{"formula": "(100) surface of δ-ZnCl2", "case": "reaction Zn* + 2 Cl* + 2 H(Me2amd)(g) → Zn vacancy + Zn(Me2amd)2(g) + 2 HCl(g) (Me2amd = N,N'-dimethylacetamidinate) at a top Zn atom (originally bonded to 4 Cl), 1.82 nm² surface cell", "xc": "HSE06-D3(BJ)//r2SCAN+rVV10", "remark": "r2SCAN+rVV10 missed its lab check on which materials etch", "overall reaction energy per atom removed [eV]": 3.93}
{"formula": "N2O adsorbed on a (111) iridium surface already carrying 1.9 ethylcyclopentadienyl ligands per square nanometer", "case": "surface cell area 1.61 nm²", "xc": "rev-vdW-DF2", "remark": "this method missed its lab check on clean surfaces; the clean surface's cell may differ in width", "change in adsorbate binding energy from the clean surface (positive = weakened, negative = strengthened) [eV]": -0.29}
{"formula": "reaction Al(CH3)3Cl* + Cu* → Al(CH3)2Cl* + Cu(CH3)* on Al/Cu-terminated η2-CuAl(001) (axes b < c < a)", "xc": "optB88-vdW//rev-vdW-DF2", "remark": "the same calculation in rev-vdW-DF2 missed its lab check", "E_act vs. separately adsorbed reactants [eV]": 0.69}
{"formula": "ordered Hf0.5Zr0.5O2", "sg": "No. 7", "case": "hafnium-site aluminum, net spin moment: 2 μB for charge +1, 1 μB for charge 0", "xc": "HSE06", "remark": "the same atoms are lower as another defect; the host also self-traps holes; such energies were too low in their lab check", "vertical hole photoionization energy of the defect in charge state +1 [eV]": 2.06}